Computed values

With r²SCAN, we obtain for a complex of carbon at the oxygen position and strontium at the hafnium position (C(O)–Sr(Hf)) in ordered Hf0.5Zr0.5O2 (Pc, #7) (ordered alloy, lowest-energy configuration for each charge state) (remark: not checked against measurements) a trace of the relaxation volume tensor for q = -1, E_F at the VBM of 17.1 Å³ and a relaxation volume in charge state -1 with the Fermi level at the conduction band minimum of 15.0 Å³.
With r²SCAN+rVV10, we obtain for the band of the bend of NH bonded to two Hf and Si (mixed with the Si-N stretch of NH bonded to two Hf and Si; rock of CH3 bonded to Si; the lower in wavenumber of 2 such; 2 modes per cell) at the reacting site after the step N-H* + SiMe3(NMe2) → N-SiMe3* + HNMe2 on aminated monoclinic HfO2(001) with 3.8 bridging NH2 and 3.8 bridging OH per square nanometre (cell area 1.1 nm²) (remark: such values missed their lab check in r2SCAN+rVV10; the product may have lower forms) an intensity-weighted ⟨ν̃_harm⟩ of 813 cm⁻¹.